DFT results

r²SCAN predicts that orthorhombic CaRhIn in Pnma has a root-mean-square displacement of Ca along one axis at 0 K of 0.054 angstrom, a root-mean-square displacement of Rh along one axis at 0 K of 0.042 angstrom and a root-mean-square displacement of In along one axis at 0 K of 0.039 angstrom. r²SCAN gives hexagonal Lu2O3 a root-mean-square displacement of Lu along one axis at 0 K of 0.030 angstrom and a root-mean-square displacement of O along one axis at 0 K of 0.056 angstrom. r²SCAN gives trigonal Sr3Ga3Ge2SbO14 in P321 a root-mean-square displacement of Sr along one axis at 0 K of 0.041 angstrom, a root-mean-square displacement of Ga along one axis at 0 K of 0.038 angstrom, a root-mean-square displacement of Ge along one axis at 0 K of 0.036 angstrom, a root-mean-square displacement of Sb along one axis at 0 K of 0.030 angstrom and a root-mean-square displacement of O along one axis at 0 K of 0.059 angstrom. r²SCAN+U predicts that orthorhombic Ga2CrSbO8 in Cmmm has a root-mean-square displacement of Ga along one axis at 0 K of 0.036 angstrom, a root-mean-square displacement of Cr along one axis at 0 K of 0.036 angstrom, a root-mean-square displacement of Sb along one axis at 0 K of 0.029 angstrom and a root-mean-square displacement of O along one axis at 0 K of 0.052 angstrom. r²SCAN predicts that InGaWO6 in P-31c has a root-mean-square displacement of In along one axis at 0 K of 0.033 angstrom, a root-mean-square displacement of Ga along one axis at 0 K of 0.038 angstrom, a root-mean-square displacement of W along one axis at 0 K of 0.028 angstrom and a root-mean-square displacement of O along one axis at 0 K of 0.053 angstrom. r²SCAN+rVV10 gives NaCl-type SrTe a root-mean-square displacement of Sr along one axis at 0 K of 0.045 angstrom and a root-mean-square displacement of Te along one axis at 0 K of 0.041 angstrom. r²SCAN gives BaInAlF6 in P3m1 a root-mean-square displacement of Ba along one axis at 0 K of 0.042 angstrom, a root-mean-square displacement of In along one axis at 0 K of 0.048 angstrom, a root-mean-square displacement of Al along one axis at 0 K of 0.048 angstrom and a root-mean-square displacement of F along one axis at 0 K of 0.069 angstrom. r²SCAN predicts that rhombohedral YBiO3 in R-3 has a root-mean-square displacement of Y along one axis at 0 K of 0.036 angstrom, a root-mean-square displacement of Bi along one axis at 0 K of 0.032 angstrom and a root-mean-square displacement of O along one axis at 0 K of 0.061 angstrom. r²SCAN+U gives tetragonal SrLaMo2O8 in I-4 a root-mean-square displacement of Sr along one axis at 0 K of 0.040 angstrom, a root-mean-square displacement of La along one axis at 0 K of 0.034 angstrom, a root-mean-square displacement of Mo along one axis at 0 K of 0.036 angstrom and a root-mean-square displacement of O along one axis at 0 K of 0.062 angstrom. r²SCAN gives tetragonal NdZnAsO in P4/nmm a root-mean-square displacement of Nd along one axis at 0 K of 0.033 angstrom, a root-mean-square displacement of Zn along one axis at 0 K of 0.048 angstrom, a root-mean-square displacement of As along one axis at 0 K of 0.042 angstrom and a root-mean-square displacement of O along one axis at 0 K of 0.054 angstrom. r²SCAN gives Ba2MgH6 in P-3m1 a root-mean-square displacement of Ba along one axis at 0 K of 0.039 angstrom, a root-mean-square displacement of Mg along one axis at 0 K of 0.058 angstrom and a root-mean-square displacement of H along one axis at 0 K of 0.149 angstrom. r²SCAN predicts that monoclinic LiCaGaN2 in P21/c has a root-mean-square displacement of Li along one axis at 0 K of 0.078 angstrom, a root-mean-square displacement of Ca along one axis at 0 K of 0.046 angstrom, a root-mean-square displacement of Ga along one axis at 0 K of 0.036 angstrom and a root-mean-square displacement of N along one axis at 0 K of 0.054 angstrom. r²SCAN predicts that LBO (LiB3O5) in Pna21 has a root-mean-square displacement of Li along one axis at 0 K of 0.089 angstrom, a root-mean-square displacement of B along one axis at 0 K of 0.052 angstrom and a root-mean-square displacement of O along one axis at 0 K of 0.055 angstrom. r²SCAN+rVV10 predicts that rhombohedral TlHoTe2 in R-3m has a root-mean-square displacement of Tl along one axis at 0 K of 0.045 angstrom, a root-mean-square displacement of Ho along one axis at 0 K of 0.037 angstrom and a root-mean-square displacement of Te along one axis at 0 K of 0.040 angstrom. r²SCAN gives monoclinic K2LiVO4 in C2/m a root-mean-square displacement of K along one axis at 0 K of 0.063 angstrom, a root-mean-square displacement of Li along one axis at 0 K of 0.082 angstrom, a root-mean-square displacement of V along one axis at 0 K of 0.041 angstrom and a root-mean-square displacement of O along one axis at 0 K of 0.069 angstrom. r²SCAN+rVV10 gives monoclinic BaC2O4·2H2O in P21/c a root-mean-square displacement of Ba along one axis at 0 K of 0.040 angstrom, a root-mean-square displacement of H along one axis at 0 K of 0.136 angstrom, a root-mean-square displacement of C along one axis at 0 K of 0.057 angstrom and a root-mean-square displacement of O along one axis at 0 K of 0.071 angstrom. r²SCAN+U predicts that CaFe3O(PO4)3 in P21/m has a root-mean-square displacement of Ca along one axis at 0 K of 0.050 angstrom, a root-mean-square displacement of Fe along one axis at 0 K of 0.040 angstrom, a root-mean-square displacement of P along one axis at 0 K of 0.040 angstrom and a root-mean-square displacement of O along one axis at 0 K of 0.059 angstrom. r²SCAN+U predicts that monoclinic Sr2GdMoO6 in P21/c has a root-mean-square displacement of Sr along one axis at 0 K of 0.042 angstrom, a root-mean-square displacement of Gd along one axis at 0 K of 0.030 angstrom, a root-mean-square displacement of Mo along one axis at 0 K of 0.031 angstrom and a root-mean-square displacement of O along one axis at 0 K of 0.061 angstrom. r²SCAN gives tetragonal CdZnO2 in P-4m2 a root-mean-square displacement of Cd along one axis at 0 K of 0.042 angstrom, a root-mean-square displacement of Zn along one axis at 0 K of 0.045 angstrom and a root-mean-square displacement of O along one axis at 0 K of 0.057 angstrom. r²SCAN gives orthorhombic Ca5VN5 in Pbcm a root-mean-square displacement of Ca along one axis at 0 K of 0.047 angstrom, a root-mean-square displacement of V along one axis at 0 K of 0.036 angstrom and a root-mean-square displacement of N along one axis at 0 K of 0.060 angstrom. r²SCAN gives monoclinic Cu3TaTeSe2S in Cm a root-mean-square displacement of Cu along one axis at 0 K of 0.050 angstrom, a root-mean-square displacement of Ta along one axis at 0 K of 0.030 angstrom, a root-mean-square displacement of Te along one axis at 0 K of 0.038 angstrom, a root-mean-square displacement of Se along one axis at 0 K of 0.042 angstrom and a root-mean-square displacement of S along one axis at 0 K of 0.050 angstrom. r²SCAN gives hexagonal Hf5GaSn3 in P63/mcm a root-mean-square displacement of Hf along one axis at 0 K of 0.031 angstrom, a root-mean-square displacement of Ga along one axis at 0 K of 0.039 angstrom and a root-mean-square displacement of Sn along one axis at 0 K of 0.034 angstrom. r²SCAN+rVV10 predicts that tetragonal BiOBr has a root-mean-square displacement of Bi along one axis at 0 K of 0.033 angstrom, a root-mean-square displacement of O along one axis at 0 K of 0.056 angstrom and a root-mean-square displacement of Br along one axis at 0 K of 0.047 angstrom. r²SCAN gives cubic Ca3Ir4Si4 in I-43m a root-mean-square displacement of Ca along one axis at 0 K of 0.058 angstrom, a root-mean-square displacement of Ir along one axis at 0 K of 0.028 angstrom and a root-mean-square displacement of Si along one axis at 0 K of 0.047 angstrom. r²SCAN gives CaZnTi2O6 in C2/c a root-mean-square displacement of Ca along one axis at 0 K of 0.051 angstrom, a root-mean-square displacement of Zn along one axis at 0 K of 0.044 angstrom, a root-mean-square displacement of Ti along one axis at 0 K of 0.039 angstrom and a root-mean-square displacement of O along one axis at 0 K of 0.060 angstrom. r²SCAN gives monoclinic RbC4N5 in P21/c a root-mean-square displacement of Rb along one axis at 0 K of 0.058 angstrom, a root-mean-square displacement of C along one axis at 0 K of 0.073 angstrom and a root-mean-square displacement of N along one axis at 0 K of 0.083 angstrom. r²SCAN gives tetragonal CoGa2Se4 in I-4 a root-mean-square displacement of Co along one axis at 0 K of 0.046 angstrom, a root-mean-square displacement of Ga along one axis at 0 K of 0.044 angstrom and a root-mean-square displacement of Se along one axis at 0 K of 0.043 angstrom. r²SCAN gives BP in R-3m a root-mean-square displacement of B along one axis at 0 K of 0.052 angstrom and a root-mean-square displacement of P along one axis at 0 K of 0.040 angstrom. r²SCAN gives orthorhombic ZrSe in Pnma a root-mean-square displacement of Zr along one axis at 0 K of 0.035 angstrom and a root-mean-square displacement of Se along one axis at 0 K of 0.038 angstrom. r²SCAN+rVV10 gives B3 MgSe a root-mean-square displacement of Mg along one axis at 0 K of 0.061 angstrom and a root-mean-square displacement of Se along one axis at 0 K of 0.046 angstrom. r²SCAN+U gives Mg3VO4 in P2/c a root-mean-square displacement of Mg along one axis at 0 K of 0.047 angstrom, a root-mean-square displacement of V along one axis at 0 K of 0.037 angstrom and a root-mean-square displacement of O along one axis at 0 K of 0.051 angstrom. r²SCAN predicts that hexagonal Cr3AlC2 in P63/mmc has a root-mean-square displacement of Cr along one axis at 0 K of 0.039 angstrom, a root-mean-square displacement of Al along one axis at 0 K of 0.053 angstrom and a root-mean-square displacement of C along one axis at 0 K of 0.052 angstrom.